## the product complex of the gas-phase ligand exchange Rh(CH2CHCH2)(CO)2 + SiH2Cl2 → RhCl(CO)2 + SiH2ClCH2CHCH2, singlet
ωB97X-D3(BJ) results
Si-C internuclear distance for the bond formed in going from reactants to products: 1.88 Å
Mayer bond order of the Si–C bond formed in the reaction: 1.04

## gaseous Si(vinyl)Cl3⁻, doublet, anion of: trichloro(vinyl)silane
ωB97X-D3(BJ) results
distance from central Si to ligand C: 1.884 Å
minimum center–ligand bond length r(Si–Cl): 2.121 Å
maximum Si–Cl distance (central atom to ligand): 2.282 Å
narrowest C–Si–Cl angle: 94 deg
largest angle subtended at Si by C and Cl: 104 deg
smallest Cl–Si–Cl valence angle: 97 deg

## the second transition state in the aqueous cleavage of the Si-C bond of Si(OH)3-C(SiH3)3 (a cluster model of SiC or SiCO) by F⁻, 3 further explicit waters, etchant at 1 mol/L, associative path; at this point: Si-C breaks and H transfer
B3LYP-D4/C-PCM results
Si–C(leaving group) distance: 2.883 Å
imaginary frequency magnitude: 119 cm⁻¹

## gas-phase silyl group transfer between Si(CH3)4 and SiH4 producing CH3Si(CH3)2SiH3 and CH4
ωB97X-D3(BJ) results
d(Si-C) for the reacting bond of reactant 1: 1.88 Å
Mayer bond index for the Si-C bond that reacts in the first reactant: 1.12
q_Hirshfeld(Si) in the first reactant: 0.39 e
d(H–Si) of the reacting bond in the second reactant: 1.48 Å
second-reactant Mayer bond order for the H–Si bond that undergoes reaction: 0.96

## gaseous Si(nPr)Cl⁻, doublet, anion of: chloro(propyl)silicon
ωB97X-D3(BJ) results
distance from central Si to ligand C: 1.946 Å
Si-Cl internuclear distance: 2.248 Å
θ(C–Si–Cl): 95 deg

## transition state of the gas-phase protolysis Si(CH3)3(N(CH3)2) + N2H4 → Si(CH3)2(N(CH3)2)(NHNH2) + CH4, via the spin-singlet route
ωB97X-D3(BJ) results
d(Si–C) of the breaking bond: 2.45 Å
Si-C Mayer bond order (breaking bond): 0.53
d(H–N) of the breaking bond: 1.14 Å
H-N Mayer bond order (breaking bond): 0.60
bond-forming Si···N distance: 1.88 Å
Mayer bond order of the incipient Si···N bond: 0.81

## the transition state of the gas-phase reaction HfCpCl3 + SiH(OSiH3)3 → HfHCl3 + Si(OSiH3)3(cyclo[CHCHCHCHCH]), singlet path; second reactant: a molecular model of a hydride; surface modeled: silica
ωB97X-D3(BJ) results
remark: another of the model's groups binds in the highest saddle, which may lie too low
bond-forming Si···C distance: 2.70 Å
Mayer bond order of the incipient Si···C bond: 0.20

## gaseous SiEtF3, name: ethyltrifluorosilane
ωB97X-D3(BJ) results
distance from central Si to ligand C: 1.836 Å
distance from central Si to ligand F: 1.586 Å
θ(C–Si–F): 112 deg
F–Si–F interatomic angle: 107 deg

## first transition state in the aqueous cleavage of the Si-C bond of Si(OH)2F-CH3 (a cluster model of a low-k organosilicate) by acid hydrolysis with H3O⁺, 3 further explicit waters, etchant at 1 mol/L, associative path; at this point: Si-O forms
B3LYP-D4/C-PCM results
Si–C(leaving group) distance: 1.851 Å
imaginary frequency magnitude: 78 cm⁻¹
d(Si–O) of the forming bond: 2.221 Å
entering group–reaction centre–leaving group angle: 86 deg

## first intermediate in the aqueous cleavage of the Si-C bond of Si(OH)3-C≡CH (a cluster model of a low-k film, as made or after a plasma) by F⁻, 3 further explicit waters, etchant at 1 mol/L, associative path; at this point: adduct
B3LYP-D4/C-PCM results
Si–C(leaving group) distance: 1.919 Å
d(Si–F) of the new bond: 1.764 Å
angle θ between the newly formed bond and the bond to the leaving group (LG): 180 deg

## the product complex of the gas-phase ligand exchange Al(C2H5)3 + SiH2Cl2 → Al(C2H5)2Cl + SiH2ClCH2CH3, singlet
ωB97X-D3(BJ) results
Si-C internuclear distance for the bond formed in going from reactants to products: 1.85 Å
Mayer bond order of the Si–C bond formed in the reaction: 1.11

## first intermediate in the aqueous cleavage of the Si-C bond of Si(CH3)2(OH)-CH3 (a cluster model of a low-k organosilicate) by acid hydrolysis with H3O⁺, 3 further explicit waters, etchant at 1 mol/L, dissociative path; at this point: with the bond broken and nothing in its place
B3LYP-D4/C-PCM results
Si–C(leaving group) distance: 2.838 Å

## Si(CH3)4 + AlCl3 → SiCl(CH3)3 + Al(CH3)Cl2 ligand-exchange transition state in the gas phase, via the spin-singlet route
ωB97X-D3(BJ) results
d(Si–C) of the breaking bond: 2.58 Å
Si-C Mayer bond order (breaking bond): 0.32
d(Al–Cl) of the breaking bond: 2.19 Å
Al-Cl Mayer bond order (breaking bond): 0.82
bond-forming Si···Cl distance: 2.63 Å
Mayer bond order of the incipient Si···Cl bond: 0.38

## first transition state in the aqueous cleavage of the Si-C bond of Si(OH)3-CH2NH2 (a cluster model of a low-k film, as made or after a plasma) by water, 3 further explicit waters, in pure water, associative path; at this point: Si-O forms
B3LYP-D4/C-PCM results
Si–C(leaving group) distance: 1.893 Å
imaginary frequency magnitude: 185 cm⁻¹
d(Si–O) of the forming bond: 2.369 Å
entering group–reaction centre–leaving group angle: 82 deg

## product complex of the gas-phase ligand exchange Mo(CH2CHCH2)Cp(CO)2 + SiH2Cl2 → MoCpCl(CO)2 + SiH2ClCH2CHCH2, 2S+1 = 1
ωB97X-D3(BJ) results
Si-C internuclear distance for the bond formed in going from reactants to products: 1.86 Å
Mayer bond order of the Si–C bond formed in the reaction: 1.07

## second transition state in the aqueous cleavage of the Si-C bond of SiF3-CH3 (a cluster model of a low-k organosilicate) by OH⁻, no further explicit waters, etchant at 1 mol/L, associative path; at this point: Si-C breaks and H transfer
B3LYP-D4/C-PCM results
Si–C(leaving group) distance: 2.349 Å
imaginary frequency magnitude: 1644 cm⁻¹

## gaseous SiMe2(NEtMe)⁺, singlet, cation of: (ethylmethylamido)dimethylsilicon
ωB97X-D3(BJ) results
distance from central Si to ligand C: 1.832 Å
Si-N internuclear distance: 1.649 Å
C–Si–C interatomic angle: 122 deg
θ(C–Si–N): 119 deg

## transition state of the gas-phase reaction RuCp2 + Si(OH)3(Si(OH)3) → Ru(Si(OH)3)Cp + Si(OH)3(cyclo[CHCHCHCHCH]), singlet path, step 1 of 2; second reactant: a molecular model of an oxygen vacancy, which is an Si-Si bond; surface modeled: silica
ωB97X-D3(BJ) results
Si-C internuclear distance for the bond formed in going from reactants to products: 3.08 Å
Mayer bond order of the Si–C bond formed in the reaction: 0.04

## transition state of the gas-phase reaction Al(CH3CH(CH3)O)(CH3)2 + cyclo[OSiH2OSiH2] → Al(OSiH2OSiH2CH3)(CH3CH(CH3)O)(CH3), singlet path; second reactant: a molecular model of a siloxane ring of two Si; surface modeled: silica
ωB97X-D3(BJ) results
bond-forming Si···C distance: 2.06 Å
Mayer bond order of the incipient Si···C bond: 0.78

## reactant complex of the gas-phase reaction Al(CH3)3 + Si(OH)3(Si(OH)3) → Al(Si(OH)3)(CH3)2 + Si(OH)3(CH3), singlet; second reactant: a molecular model of an oxygen vacancy, which is an Si-Si bond; surface modeled: silica
ωB97X-D3(BJ) results
Si-C internuclear distance for the bond formed in going from reactants to products: 3.80 Å
Mayer bond order of the Si–C bond formed in the reaction: 0.00

## the first transition state in the aqueous cleavage of the Si-C bond of Si(OH)3-CH2SiH3 (a cluster model of SiC or SiCO) by HF, 4 further explicit waters, etchant at 1 mol/L, dissociative path; at this point: Si-C breaks and 2 H transfers
B3LYP-D4/C-PCM results
Si–C(leaving group) distance: 1.955 Å
imaginary frequency magnitude: 540 cm⁻¹

## gaseous SiMe3(hfac), hfac: hexafluoroacetylacetonato
PBE0-D3(BJ) results
Si-C bond distance, center to ligand: 1.857 Å
min. d(Si-O) (central atom–ligand): 1.706 Å
largest Si-O separation between central Si and a ligand O: 3.239 Å
IAO net atomic charge on the central silicon atom: 1.39 e
QTAIM charge on the central Si: 2.95 e

## product complex of the gas-phase reaction Hf(CH3)2Cp2 + SiCl(OSiH3)3 → Hf(CH3)Cp2Cl + Si(CH3)(OSiH3)3, singlet; second reactant: a molecular model of a chloride; surface modeled: silica
ωB97X-D3(BJ) results
Si-C internuclear distance for the bond formed in going from reactants to products: 1.84 Å
Mayer bond order of the Si–C bond formed in the reaction: 1.21

## second intermediate in the aqueous cleavage of the Si-C bond of SiF3-CH3 (a cluster model of a low-k organosilicate) by HF2⁻, 4 further explicit waters, etchant at 1 mol/L, associative path; at this point: adduct
B3LYP-D4/C-PCM results
Si–C(leaving group) distance: 1.912 Å

## second transition state in the aqueous oxidation of the Si-C bond of Si(OH)3-CH2SiH3 (a cluster model of SiC or SiCO) by HO2⁻, 3 further explicit waters, etchant at 1 mol/L, multistep oxidation; at this point: C-O forms, Si-C breaks, O-O breaks and H transfer
B3LYP-D4/C-PCM results
Si–C(leaving group) distance: 2.117 Å
imaginary frequency magnitude: 538 cm⁻¹

## gaseous SiMe3(nPr), name: trimethyl(propyl)silane
ωB97X-D3(BJ) results
distance from central Si to ligand C: 1.879 Å
smallest C–Si–C valence angle: 109 deg
widest angle at silicon between two Si–C bonds: 110 deg

## SiH(CH3)3 + Al(CH3)3 → Si(CH3)4 + AlH(CH3)2 (gas-phase ligand exchange)
ωB97X-D3(BJ) results
new Si–C bond length in the first product: 1.88 Å
Si–C Mayer bond order in the first product (new bond): 1.12
first product's Hirshfeld charge on silicon: 0.39 e
new Al–H bond length in the second product: 1.59 Å
Mayer's bond order for the new aluminum-hydrogen bond in the second-listed product: 0.94
Hirshfeld charge on Al in the second product: 0.55 e

## transition state of the gas-phase reaction Hf(CH3O)(MeCp)2(CH3) + cyclo[CH2SiH2CH2SiH2] → Hf(CH2SiH2CH2SiH2CH3)(CH3O)(MeCp)2, singlet path; second reactant: a molecular model of a carbosilane ring of two Si; surface modeled: a low-k organosilicate
ωB97X-D3(BJ) results
remark: another of the model's groups binds in the highest saddle, which may lie too low
bond-forming Si···C distance: 2.19 Å
Mayer bond order of the incipient Si···C bond: 0.53

## gaseous SiPhF2⁻, singlet, anion of: difluoro(phenyl)silicon
ωB97X-D3(BJ) results
distance from central Si to ligand C: 1.959 Å
distance from central Si to ligand F: 1.684 Å
θ(C–Si–F): 96 deg
F–Si–F interatomic angle: 97 deg

## gaseous SiPhF3⁻, doublet, anion of: trifluoro(phenyl)silane
ωB97X-D3(BJ) results
remark: the ion is at best metastable
distance from central Si to ligand C: 1.762 Å
distance from central Si to ligand F: 1.621 Å
narrowest C–Si–F angle: 114 deg
largest angle subtended at Si by C and F: 120 deg
smallest F–Si–F valence angle: 100 deg
widest angle at silicon between two Si–F bonds: 106 deg

## the transition state of the gas-phase silylation Ni(CH2CHCH2)Cp + Si2H6 → Ni(SiH3)Cp + SiH3CH2CHCH2, triplet path
ωB97X-D3(BJ) results
bond-forming Si···C distance: 2.23 Å
Mayer bond order of the incipient Si···C bond: 0.54

## gaseous Si(CF3)Cl3⁻, doublet, anion of: trichloro(trifluoromethyl)silane
ωB97X-D3(BJ) results
Si-C internuclear distance: 1.974 Å
minimum center–ligand bond length r(Si–Cl): 2.104 Å
maximum Si–Cl distance (central atom to ligand): 2.233 Å
narrowest C–Si–Cl angle: 94 deg
largest angle subtended at Si by C and Cl: 100 deg
smallest Cl–Si–Cl valence angle: 100 deg